Computed values

formula; space group; method; density of states within about 0.4 eV of the Fermi level [states/eV per atom]
Ba2YSnO6; Fm-3m; PBEsol; 0.774